Calculated properties

At the HSE06 level, the (010) CaLaNiCu surface (Amm2) (d_slab = 3.9 Å) (remark: doubtful) shows a D(E) averaged from about 0.2 eV below to about 0.2 eV above E_F of 0.713 states/eV per atom.
At the HSE06 level, HfTaN (P4/nmm) shows a D(E) averaged from about 0.2 eV below to about 0.2 eV above E_F of 0.388 states/eV per atom.
At the TASK level, the (11-20) MoCrC surface (P3m1) (d_slab = 7.3 Å) shows a D(E) averaged from about 0.2 eV below to about 0.2 eV above E_F of 0.745 states/eV per atom.
According to r2SCAN, the (001) Au3In2Bi2 surface (C2/m) (d_slab = 5.7 Å) has a D(E) averaged from about 0.2 eV below to about 0.2 eV above E_F of 0.308 states/eV per atom.
According to r2SCAN, the (11-20) surface of YNi2Cu (R-3m) (4.0 Å film) has a D(E) averaged from about 0.2 eV below to about 0.2 eV above E_F of 0.686 states/eV per atom.
According to PBEsol, Ni4Au3 (I4/mmm) has a D(E) averaged from about 0.2 eV below to about 0.2 eV above E_F of 1.230 states/eV per atom, a spin polarization near E_F of -68.29 %, an isotropic shear modulus μ (Hill approximation) of 46.77 GPa, a Hill Young's modulus E_H of 129.9 GPa, a C11 of 264.2 GPa and a C12 of 156.6 GPa.
According to r2SCAN, the (11-20) Hf4Sb2AsP surface (P-3m1) (d_slab = 7.6 Å) has a D(E) averaged from about 0.2 eV below to about 0.2 eV above E_F of 0.614 states/eV per atom.
According to HISS, the (100) CaNi2In2 surface (I4/mmm) (d_slab = 8.6 Å) has a D(E) averaged from about 0.2 eV below to about 0.2 eV above E_F of 0.429 states/eV per atom.
According to optB86b-vdW, LaRhNiSnAs (P4/nmm) has a D(E) averaged from about 0.2 eV below to about 0.2 eV above E_F of 0.626 states/eV per atom.
At the HSE06 level, the (110) Ta4Mo5 surface (I4/mmm) (d_slab = 6.8 Å) shows a D(E) averaged from about 0.2 eV below to about 0.2 eV above E_F of 0.868 states/eV per atom.
According to MS-PBEl, L12 TiAl3 (Pm-3m) has a D(E) averaged from about 0.2 eV below to about 0.2 eV above E_F of 0.566 states/eV per atom and a Fermi velocity averaged over the Fermi surface of 5.197 10⁵ m/s.
According to r2SCAN, the (100) In4GeS3 surface (Pmmn) (d_slab = 13.9 Å) has a D(E) averaged from about 0.2 eV below to about 0.2 eV above E_F of 0.237 states/eV per atom.